DFT results

formula & space group & system & method & remark & result \\
\hline
alpha-Al2O3 & - & Si_Al center, N↑ − N↓ equivalent to 0 μB at q = -1 and 1 μB at q = -2 & r²SCAN & it has rearranged away from the named sites & configuration coordinate displacement ΔQ for the -1/-2 transition 3.35 amu^½ Å; largest atomic displacement between the -1 and -2 charge states 0.39 Å \\
monoclinic HfO2 & P21/c & C on O's site next to Si on Hf's site, on the O site with 4 Hf neighbours at a mean 2.20 Å, net spin 0 μB at charge 0 and 1 μB at charge -1 & DD-r²SCAN & it has rearranged away from the named sites; one charge is never the lowest (negative U) & configuration coordinate displacement ΔQ for the 0/-1 transition 4.46 amu^½ Å; largest atomic displacement between the 0 and -1 charge states 0.67 Å \\
α-quartz SiO2 & P3221 & Mg on Si's site next to interstitial Li, net spin 2 μB at charge +1 and 1 μB at charge 0 & HISS & the spin is unsure & configuration coordinate displacement ΔQ for the +1/0 transition 2.10 amu^½ Å; largest atomic displacement between the +1 and 0 charge states 0.17 Å \\
beta-Ga2O3 & C2/m & Se on O's site, on the O site with 4 Ga neighbours at a mean 2.01 Å, net spin 1 μB at charge +5 and 0 μB at charge +4 & r²SCAN & it has rearranged away from the named sites; one charge is never the lowest (negative U); an unsure charge correction; one charge would lose its carrier to a band & configuration coordinate displacement ΔQ for the +5/+4 transition 3.00 amu^½ Å; largest atomic displacement between the +5 and +4 charge states 0.19 Å \\
Si-I & - & (Sb_Si–F_i) defect complex, N↑ − N↓ equivalent to 0 μB at q = +2 and 1 μB at q = +1 & HSE06 & one charge is never the lowest (negative U); the pair isn't bound at some charges & configuration coordinate displacement ΔQ for the +2/+1 transition 1.88 amu^½ Å; largest atomic displacement between the +2 and +1 charge states 0.26 Å \\
interstitial O near the interface of orthorhombic Hf0.5Zr0.5O2(100) on amorphous Al2O3 & - & 0.6 Å into the orthorhombic Hf0.5Zr0.5O2 from interface 1, bonded to 1 Hf + 1 O + 1 Zr at charge 0, bonded to 2 Al + 1 Hf + 1 Zr at charge -2 & HSE06 & one site in one model; the defect moves or rebonds away from this site; its depth differs with its charge; this method missed its lab check; includes rebonding & configuration coordinate displacement ΔQ for the 0/-2 transition 15.1 amu^½ Å \\
4H-SiC & P63mc & Ge on Si's site next to a vacancy of C, on the hexagonal site of Si and the quasi-cubic site of C, net spin 0 μB at charge 0 and 1 μB at charge -1, in a metastable form at charge -1 & HSE06 & - & configuration coordinate displacement ΔQ for the 0/-1 transition 1.87 amu^½ Å; largest atomic displacement between the 0 and -1 charge states 0.13 Å \\
ordered Hf0.5Zr0.5O2 & Pc & (C_O–H_i) defect complex, O site, 2 Hf + 2 Zr neighbours at a mean 2.19 Å, net moment 1 μB at charge -2 and 0 μB at charge -3, metastable form at charge -2 & HSE06 & one charge is never the lowest (negative U) & configuration coordinate displacement ΔQ for the -2/-3 transition 2.35 amu^½ Å; largest atomic displacement between the -2 and -3 charge states 0.11 Å \\
C & Fd-3m & O_C center, N↑ − N↓ equivalent to 0 μB at q = +2 and 1 μB at q = +1 & HSE06 & - & configuration coordinate displacement ΔQ for the +2/+1 transition 1.45 amu^½ Å; largest atomic displacement between the +2 and +1 charge states 0.27 Å \\
rutile GeO2 & - & vanadium replacing Ge, N↑ − N↓ equivalent to 0 μB at q = +1 and 1 μB at q = 0 & HSE06 & - & configuration coordinate displacement ΔQ for the +1/0 transition 1.83 amu^½ Å; largest atomic displacement between the +1 and 0 charge states 0.10 Å \\
zinc-blende ZnS & F-43m & Co on Zn's site, net spin 3 μB at charge 0 and 2 μB at charge -1 & r²SCAN & - & configuration coordinate displacement ΔQ for the 0/-1 transition 2.08 amu^½ Å; largest atomic displacement between the 0 and -1 charge states 0.15 Å \\
bixbyite In2O3 & Ia-3 & Se_O center, N↑ − N↓ equivalent to 1 μB at q = +3 and 0 μB at q = +2, higher-lying local minimum at q = +3 & r²SCAN & it has rearranged away from the named sites; one charge is never the lowest (negative U); one charge would lose its carrier to a band & configuration coordinate displacement ΔQ for the +3/+2 transition 2.18 amu^½ Å; largest atomic displacement between the +3 and +2 charge states 0.12 Å \\
cubic Y2O3 & Ia-3 & Fe on Y's site, on the Y site with 6 O neighbours at a mean 2.28 Å, net spin 5 μB at charge 0 and 4 μB at charge -1 & HSE06 & - & configuration coordinate displacement ΔQ for the 0/-1 transition 1.86 amu^½ Å; largest atomic displacement between the 0 and -1 charge states 0.18 Å \\
hexagonal GaN & - & (Be_Ga–Mg_Ga) defect complex, N↑ − N↓ equivalent to 0 μB at q = 0 and 1 μB at q = -1 & r²SCAN & one charge is never the lowest (negative U); the spin is unsure; one charge would lose its carrier to a band & configuration coordinate displacement ΔQ for the 0/-1 transition 5.31 amu^½ Å; largest atomic displacement between the 0 and -1 charge states 0.78 Å \\
interstitial H near the interface of HfO2/SiO2 on Si(001) & - & 4.8 Å into the amorphous HfO2 from interface 2, the first interface of SiO2 with HfO2, bonded to 1 O at charge +1, bonded to 3 Hf at charge -1 & HSE06 & one site in one model; one charge is only metastable; the H stays a proton, with its electrons on the stack's own atoms; this method missed its lab check & configuration coordinate displacement ΔQ for the +1/0 transition 5.1 amu^½ Å \\